Q: What does PBE0-D3(BJ)/SMD//B3LYP-D4 give for the aqueous Si(OH)3-OSiF3 + HF reaction (Si–O cleavage, SiO2 cluster model) (associative attack at 1 molar etchant, with 3 more water molecules included explicitly) (remark: this method missed its lab check)?
A: The Gibbs free energy barrier at 25 °C (largest rise from the reactants or any preceding minimum) is 44.5 kJ mol⁻¹ and the log10 of the per-bond transition state theory rate in s⁻¹ at 25 °C in 1 M etchant is 5.0.

Task: estimate the ωB97X-D3(BJ) result for gaseous FeCl(CO)3⁺ (quintet, cation of: tricarbonylchloroiron).
Answer: lowest net spin Nα − Nβ on one CO ligand (Hirshfeld partitioning) 0.05 and highest spin population of a single coordinated CO from Hirshfeld analysis 0.06

Task: estimate the r2SCAN+rVV10 result for a 2-atom Cu cluster on α-cristobalite SiO2(101) at 4.9 F nm⁻² (no chemical reaction with the support) (remark: this method missed its lab check).
Answer: energy of the heaped or upright form less the flat-lying form -0.11 eV

Q: What does RPBE + defect scattering theory give for the point defect P_{i} in tantalum disilicide [P6222] (remark: not checked against measurements)?
A: The direction-averaged residual resistivity per atomic percent in the dilute limit is 60.0 μΩ cm per at.%.

Task: estimate the r2SCAN+rVV10 result for Be-Si co-doped wurtzite AlN with 16.7% Be and 16.7% Si on the cation sites (zero stress, one Al32Be8Si8N48 special quasirandom structure (SQS)).
Answer: ρ 3.255 g/cc, effective polar-mode frequency perpendicular to the c-axis 646 1/cm and effective polar phonon frequency along c 615 1/cm

Q: What does ωB97M-V//ωB97X-D3(BJ) give for the gas-phase dissociation C2F5CH=CH2⁻ (much stretched) → CH2CHCF2⁻ + CF3 (parent molecule: 3,3,4,4,4-pentafluoro-1-butene) (remark: not checked against measurements; the ion is at best metastable; a dipole-bound anion wouldn't show in this basis)?
A: The D(0 K) is 2.76 eV.

Task: estimate the optB88-vdW//rev-vdW-DF2 result for Al(C2H5)F2(a) → AlF2(a) + C2H5(a), CoAl(110), Al/Co termination (remark: this method puts whole depositions too far uphill).
Answer: energy change of the surface reaction, each species adsorbed on its own -0.03 eV

Q: What does HSE06 ΔSCF on r2SCAN+rVV10 geometries give for an N atom (bonded to 2 C and Mg; one of 4 alike) of gaseous bis(N,N'-diisopropylacetamidinato)magnesium (Mg(iPr-amd)2) (isolated molecule) (remark: its lab check passed, but lacked some of these elements)?
A: The N 1s ionization potential (IP, relative to vacuum, aligned to one experimental line) is 402.60 eV and the nitrogen 1s core-electron binding energy shift (ΔCEBE) from N bonded to 3 H in gaseous NH3 is -2.92 eV.

Q: What does a collision-limit estimate on r2SCAN-D4//PBE0-D3(BJ) give for the gas-phase reaction Nb(tBu)F4 → NbF4 + tBu (remark: not checked against measurements)?
A: The maximum possible log10 k∞ at 200 °C, k∞ in s⁻¹ is -1.7, the maximum possible log10 k∞ at 300 °C, k∞ in s⁻¹ is 1.9 and the maximum possible log10 k∞ at 400 °C, k∞ in s⁻¹ is 4.5.

Task: estimate the r2SCAN with semicore states result for an O atom (bonded to 1 Ga and 2 Zn at 1.80 to 1.94 Å) (the lower in coupling of 2 such) in a-GaZnO (Ga:Zn = 1:2) (quenched sample no. 2, free of defects) (remark: such values missed their lab check; a learned potential made the glass).
Answer: ¹⁷O QCC (C_Q) 4.99 MHz

Q: What does r2SCAN+rVV10 give for the reaction Si-O + HCl → Si-Cl + H-O of one molecule with one Si-O bond in Si32C16O48H32 model of organosilicate glass (SiCOH) in which one bridge in four is CH2 (transition state for one representative 1.62 Å bond, attacked Si coordinated to 3 O and 1 C, leaving O coordinated to 2 Si at 142° to that bond) (remark: the glass is a bond-switching model; the highest of 2 saddles; the attacked bond doesn't fully break; a higher saddle may lie on the way)?
A: The partial charge of the attacked silicon from Bader analysis is 3.09 e, the Bader charge of the leaving oxygen is -1.56 e, the Bader charge of the molecule-derived Cl is -0.75 e and the q_Bader(transferred H) is 0.68 e.

Task: estimate the PBEsol on rescaled r2SCAN geometries result for a free-standing [100] nanowire (d = 1.5 nm) of nickel monosilicide [Pnma] (modeled as a periodic Ni38Si38 cell of 76 atoms) (remark: not checked against measurements).
Answer: E − E_bulk per atom at 0 K 0.394 eV/atom and (E − E_bulk)/A at 0 K (A the nominal surface area) 2.00 J m-2

Task: estimate the ωB97M-V/SMD//B3LYP-D4 with 12 explicit outer waters result for the uncharged aqueous species [TiO(C2H6O7P2)(H2O)3] (octahedral, singlet, ligand bound by 2 phosphoryl O, protonated at alcohol O and phosphoryl O ×2; ligand, in any protonation state: 1-hydroxyethane-1,1-diphosphonate).
Answer: Σq_IAO(outer H2O) 0.26 e

Q: What does transition-state theory on r2SCAN+rVV10 give for the reaction Si-CH3 + HF → Si-F + CH4 of one molecule with one Si-CH3 bond in low-k organosilicate glass (SiCOH) with a 1:1 CH3:Si ratio (Si22C22O33H66 supercell) (representative scissile bond of 1.84 Å, attacked Si center bearing 3 O and 1 C, departing C bearing 3 H and 1 Si, angled 110°, 111° and 113° from that bond) (remark: not checked against measurements; the glass is a bond-switching model; may be several orders of magnitude too high; no tunnelling or back reaction)?
A: The log10 of the first-order rate constant in s⁻¹ at 25 °C for a molecule adjacent to the bond is -19.9 and the lg r at 25 °C (reaction frequency r per bond in s⁻¹, gas uptake equilibrated at 1 bar) is -19.9.

Q: What does r²SCAN give for Cu migration by the vacancy mechanism in ZrC [Fm-3m] (on C's site, paired with a vacancy of C)?
A: The local magnetic moment on Cu in the most stable configuration is 0.0 μ_B, the defect relaxation volume in the ground state is 11.3 Å³ and the minimum Cu-Zr distance in the ground state is 2.53 Å.

Q: What does transition-state theory on HSE06-D3(BJ) on r2SCAN+rVV10 geometries give for one He atom on free-standing monolayer h-BN with a four-atom hole (one N and its three neighbours) whose 6 rim atoms each carry one H (remark: not checked against measurements; rough, by a factor of ten or more; no tunnelling)?
A: The log10 of the through-sheet barrier-crossing rate (s⁻¹ per pore, from the gas phase at 1 bar, 25 °C) is 2.7 and the log10 of the through-sheet barrier-crossing rate (s⁻¹ per pore, from the gas phase at 1 bar, 400 °C) is 5.2.

Task: estimate the PBEsol + Boltzmann transport with a constant mean free path result for NbNiP2 [Pnma] (DFT-r2SCAN optimised structure, b0 < a0 < c0) (remark: the same calculation in r2SCAN missed its lab check).
Answer: apparent charge-carrier density from the modulus of the mean Hall constant at 295 K 1.53 ×10²² cm⁻³ and μH(295 K) per nm of mean free path 1.62 cm²/(V s)

Task: estimate the r2SCAN with HSE06 band edges result for the point defect O_{i} in c-boron phosphide (each chemical potential set to the energy per atom of the pure element) (remark: a lower state may be missing; not checked against measurements).
Answer: energy of defect formation with the Fermi level at the gap centre -0.02 eV and preferred defect charge q with the electron chemical potential at mid-gap 0.00 e

Task: estimate the r²SCAN result for the N_O defect in a-In-Ga-Zn-O with a cation ratio of In:Ga:Zn = 3:1:2 (charge 0, with N bonded to In at 2.11 Å, In at 2.23 Å, In at 2.28 Å, In at 2.29 Å) (remark: a learned potential made the glass).
Answer: net charge on that N (Bader partitioning) -1.18 e

Q: What does LAK ΔSCF on r2SCAN geometries give for an O atom (neighbours Ga at 1.79 Å (which has 4 O), Zn at 1.92 Å (4 O), In at 2.13 Å (5 O); 2.84 Å from the defect) at an O vacancy holding one H (charge +1; as H on metal; the missing O was bonded to 2 In and 1 Ga; nearest metals In at 2.0 Å, In at 2.1 Å, Ga at 3.0 Å, In at 3.3 Å and Zn at 3.3 Å) in amorphous oxide with a metal composition of In:Ga:Zn = 1:2:1 (remark: not checked against measurements; a learned potential made the glass; without the cell's charged background, about 0.2 eV higher per unit of positive charge)?
A: The ΔEB(O 1s) with respect to the pristine-film O average is 0.31 eV.

Task: estimate the r2SCAN+rVV10 result for the reaction Si-O + NH3 → Si-NH2 + H-O of one molecule with one Si-O bond in glassy Al2SiO5 (one typical site, bond length 1.61 Å, attacked Si bound to 4 O, leaving O bound to 1 Si and 1 Al with a bond angle of 150°, in the transition state) (remark: a learned potential made the glass; other bonds change too; the highest of 2 saddles; the attacked bond doesn't fully break; a higher saddle may lie on the way).
Answer: partial charge of the attacked silicon from Bader analysis 3.24 e, Bader charge of the leaving oxygen -1.52 e, Bader charge of the molecule-derived N -1.59 e and q_Bader(transferred H) 0.62 e

Q: What does rev-vdW-DF2 give for Si-terminated hexagonal MoSi2(10-11) with adsorbed SiF3I?
A: The fluorine–silicon bond length in the adsorbate is 1.58 Å and the silicon–iodine bond length in the adsorbate is 2.41 Å.

Task: estimate the TASK result for near-interface oxygen vacancy in a-HfO2/a-In3GaZn2O8 (0.5 Å from interface 1 on the amorphous In3GaZn2O8 side) (remark: one site in one model; a metastable level in HSE06; the glass itself may hold the carrier; the same calculation in HSE06 missed its lab check).
Answer: thermodynamic transition level ε(+1/0) relative to the valence band maximum of amorphous In3GaZn2O8 0.29 eV

Q: What does a collision-limit estimate on ωB97M-V//PBE0-D3(BJ) give for the gas-phase reaction SeHCl → SeH + Cl (remark: not checked against measurements)?
A: The maximum possible log10 k∞ at 200 °C, k∞ in s⁻¹ is -11.8, the maximum possible log10 k∞ at 300 °C, k∞ in s⁻¹ is -7.1 and the maximum possible log10 k∞ at 400 °C, k∞ in s⁻¹ is -3.7.